Calculated properties

We ran a mean-field microkinetic model on optB88-vdW//rev-vdW-DF2 (worse than guessing on published processes) on thermal ALD of Mo5Si3 on Si-terminated Mo5Si3(110) from Mo(N(CH3)2)4, then Si3H8 (doses: 10 Pa for 2 s then 100 Pa for 10 s, with 5 s purges) (remark: this model missed its lab check; growth from the precursor alone may be false; the model has no sink for the precursor's carbon, so any that stays limits growth; saturation is unsure, as dense layers rebuild the surface; no growth of Mo5Si3, with solid SiC favoured; that may be false, as this functional puts deposition too far uphill; the precursor alone deposits more if its residues can form a compound; not yet steady) and found that its net growth per cycle (GPC) of Mo at 300 °C is 0.13 atoms/nm² and its net growth per cycle (GPC) of Si at 300 °C is 0.27 atoms/nm².

We ran a mean-field microkinetic model on optB88-vdW//rev-vdW-DF2 (worse than guessing on published processes) on thermal ALD of MoSi2 on Mo/Si-terminated tetragonal MoSi2(110) from MoO2Br2, then SiH3Cl (doses: 10 Pa for 2 s then 100 Pa for 10 s, with 5 s purges) (remark: this model missed its lab check; some by-products' volatility is assumed; no growth of MoSi2, with solid SiO2 favoured; that may be false, as this functional puts deposition too far uphill) and found that its net growth per cycle (GPC) of Mo at 100 °C is 0.00 atoms/nm², its net growth per cycle (GPC) of Si at 100 °C is 0.00 atoms/nm², its net growth per cycle (GPC) of Mo at 200 °C is 0.0081 atoms/nm², its net growth per cycle (GPC) of Si at 200 °C is 0.016 atoms/nm², its net growth per cycle (GPC) of Mo at 300 °C is 0.00 atoms/nm² and its net growth per cycle (GPC) of Si at 300 °C is 0.00 atoms/nm².

When two-step (AB) thermal ALD of Mo on single-crystal Mo(110), A = Mo(C6H6)2, B = H2O2 (doses: 10 Pa for 2 s then 100 Pa for 10 s, with 5 s purges) is calculated with a mean-field microkinetic model on RPBE//rev-vdW-DF2 (worse than guessing on published processes) (remark: this model missed its lab check; the model has no sink for the precursor's carbon, so any that stays limits growth; saturation is unsure, as dense layers rebuild the surface; self-limited growth; the precursor alone deposits more if its residues can form a compound), the net growth per cycle (GPC) of Mo at 300 °C is 26 atoms/nm² and the net growth per cycle (GPC) of Mo at 400 °C is 28 atoms/nm².